First-principles data

Crystal & Space group & System & Theory & Result \\
\hline
Rb4Li4SeSTe2 & I4mm & - & PET-OMat-S (machine-learned potential) & bulk modulus B$_0$ 19 GPa \\
wurtzite-stannite MgCu$_2$SiS$_4$ & - & Br$_{\mathrm{S}}$ (site 2 of 3), 1 in 16 & r2SCAN+D3(BJ)-ATM & total magnetic moment per cell 1 μB; highest spin moment of any atom 0.277 μB \\
manganese disulfide & - & neutral v$_{\mathrm{Mn}}$ in a sheet, 36-atom cell & DFT (r2SCAN) & calculated widest DOS gap near the Fermi level E$_F$ 0.319 eV; calculated highest occupied to lowest unoccupied eigenvalue gap 0.055 eV \\
ScNi6Si6 & P-31m & Mn substituting for Ni, 1 in 18 & PET-OMat-S (machine-learned potential) & energy of substitution 0.23 eV \\